Cd₂BaP₂ (11-20) (space group No. 164), 6.7 Å film
functional: DFT (r2SCAN)
surface energy σ: 0.7 J/m2

ordered PdGe₀.₅Si₀.₅ (100) (space group No. 4), 4.9 Å film
functional: DFT (PBE)
remark: doubtful: it includes the strain energy of another functional's geometry
surface energy σ: 0.6 J/m2